Calculations on MgLa2Al in Fm-3m with HSE yield a density of states within about 0.2 eV of the Fermi energy of 0.600 states/eV per atom and an average band velocity magnitude at EF of 3.153 10⁵ m/s.

Calculations on the PuCu2Si2 (100) surface in I4/mmm (3.9 Å slab) with r²SCAN (remark: not the ground state) yield a density of states within about 0.2 eV of the Fermi energy of 0.770 states/eV per atom, a spin polarization near the Fermi level of 48.76 % and a largest single-site spin moment (m_max) of 5.054 μ_B.

Calculations on the Mg4PdZn2 (0001) surface in R-3m (14.4 Å slab) with HSE yield a density of states within about 0.2 eV of the Fermi energy of 0.321 states/eV per atom.

Calculations on SrScP in P4/nmm with r2SCAN+SOC yield a density of states within about 0.2 eV of the Fermi energy of 0.709 states/eV per atom.

Calculations on an atomically thin sheet of TiSbSe4 in C2/m (N = 3 layers) with DFT-LDA yield a density of states within about 0.2 eV of the Fermi energy of 0.453 states/eV per atom.

With r²SCAN, we obtain for the (010) surface of TaW2Mo4 in Cm (7.9 Å film) a density of states within about 0.2 eV of the Fermi energy of 0.877 states/eV per atom.

With GGA-PBEsol, we obtain for the (100) surface plane of cobalt digermanide (CoGe2) in C2/m (7.2 Å slab) a density of states within about 0.2 eV of the Fermi energy of 0.570 states/eV per atom.

With SCAN+rVV10, we obtain for RuNi4Al5 in P4/m a density of states within about 0.2 eV of the Fermi energy of 0.447 states/eV per atom.

Calculations on the IrPtGe2 (010) surface in P2_1/m (5.5 Å slab) with r2SCAN+SOC (remark: doubtful) yield a density of states within about 0.2 eV of the Fermi energy of 0.463 states/eV per atom.

Calculations on the (001) surface of YNiIn2 in Cmcm (7.3 Å film) with HSE yield a density of states within about 0.2 eV of the Fermi energy of 0.632 states/eV per atom.

Calculations on the (110) surface of AuCu4 in I4/m (12.4 Å film) with GGA-PBEsol yield a density of states within about 0.2 eV of the Fermi energy of 0.349 states/eV per atom.

Calculations on the (110) surface of Ba3Zn4Ge2 in C2/m (16.5 Å film) with GGA-PBEsol yield a density of states within about 0.2 eV of the Fermi energy of 0.663 states/eV per atom.

With GGA-PBEsol, we obtain for the Co3Ni2 (10-11) surface in R-3m (8.5 Å slab) a density of states within about 0.2 eV of the Fermi energy of 1.157 states/eV per atom, a spin polarization near the Fermi level of -72.72 % and a largest single-site spin moment (m_max) of 1.874 μ_B.

With GGA-PBEsol, we obtain for the (101) surface of In2AlTe4 in I-42m (17.0 Å film) a density of states within about 0.2 eV of the Fermi energy of 0.324 states/eV per atom.

With HSE, we obtain for TaW2Mo in Fm-3m a density of states within about 0.2 eV of the Fermi energy of 0.334 states/eV per atom and an average band velocity magnitude at EF of 9.279 10⁵ m/s.

Calculations on the Mg6PtAg2 (10-11) surface in P-3m1 (11.0 Å slab) with r2SCAN+SOC yield a density of states within about 0.2 eV of the Fermi energy of 0.412 states/eV per atom.

Calculations on the (101) surface of W2B in I4/mcm (7.2 Å film) with GGA-PBEsol yield a density of states within about 0.2 eV of the Fermi energy of 0.573 states/eV per atom.

Calculations on the V3Cr4 (11-20) surface in R3m (4.0 Å slab) with GGA-PBEsol yield a density of states within about 0.2 eV of the Fermi energy of 1.485 states/eV per atom.

With r²SCAN, we obtain for the MgSc3Ni2 (110) surface in P4/mmm (8.9 Å slab) a density of states within about 0.2 eV of the Fermi energy of 0.712 states/eV per atom.

With HSE, we obtain for the (001) surface of NpSi in Cmcm (13.6 Å film) a density of states within about 0.2 eV of the Fermi energy of 0.702 states/eV per atom.

With r²SCAN, we obtain for the Rh4PtAl5 (110) surface in P4/mmm (8.3 Å slab) a density of states within about 0.2 eV of the Fermi energy of 0.422 states/eV per atom.

Calculations on the (100) surface plane of trinickel boride (Ni3B) in Cmcm (6.8 Å slab) with GGA-PBEsol yield a density of states within about 0.2 eV of the Fermi energy of 0.975 states/eV per atom.

Calculations on the (010) surface of BaMg5Pt2 in Immm (12.2 Å film) with r²SCAN yield a density of states within about 0.2 eV of the Fermi energy of 0.539 states/eV per atom.

With DFT-LDA, we obtain for the U2Co2Al (100) surface in P4/mbm (3.5 Å slab) a density of states within about 0.2 eV of the Fermi energy of 2.140 states/eV per atom, a spin polarization near the Fermi level of 24.49 % and a largest single-site spin moment (m_max) of 0.535 μ_B.

With GGA-PBEsol, we obtain for VWCr2 in Fm-3m a density of states within about 0.2 eV of the Fermi energy of 0.557 states/eV per atom, an average band velocity magnitude at EF of 5.186 10⁵ m/s, a GH of 115.2 GPa, a Young's modulus (Voigt–Reuss–Hill average) of 302.9 GPa, an elastic tensor component C11 of 495.7 GPa and an elastic tensor component C12 of 161.7 GPa.

With r²SCAN, we obtain for the V2FePt6 (10-10) surface in P-62m (6.4 Å slab) (remark: not the ground state) a density of states within about 0.2 eV of the Fermi energy of 0.861 states/eV per atom, a spin polarization near the Fermi level of 16.21 % and a largest single-site spin moment (m_max) of 3.471 μ_B.

Calculations on the Ti2PtCuAl2 (11-20) surface in P-6m2 (6.5 Å slab) with r2SCAN+SOC yield a density of states within about 0.2 eV of the Fermi energy of 0.948 states/eV per atom.

With GGA-PBEsol, we obtain for the ScPdAuAg (100) surface in I-4m2 (6.0 Å slab) a density of states within about 0.2 eV of the Fermi energy of 0.831 states/eV per atom.

With DFT-LDA, we obtain for a film with its surfaces parallel to the (010) planes of MnIr5 (ca. 11 Å thick) a density of states within about 0.2 eV of the Fermi energy of 1.070 states/eV per atom, a spin polarization near the Fermi level of 8.92 % and a largest single-site spin moment (m_max) of 1.744 μ_B.

With MS-B86bl, we obtain for CePdCd in P-62m a density of states within about 0.2 eV of the Fermi energy of 1.737 states/eV per atom, a spin polarization near the Fermi level of 57.19 % and a largest single-site spin moment (m_max) of 0.753 μ_B.

With HSE, we obtain for a film with its surfaces parallel to the (110) planes of MgNbCo2 (roughly 11 Å in thickness, outermost Mg sites occupied by In) a density of states within about 0.2 eV of the Fermi energy of 0.449 states/eV per atom, a spin polarization near the Fermi level of 5.29 % and a largest single-site spin moment (m_max) of 1.653 μ_B.

Calculations on α-chromium with r2SCAN+SOC yield a density of states within about 0.2 eV of the Fermi energy of 0.618 states/eV per atom.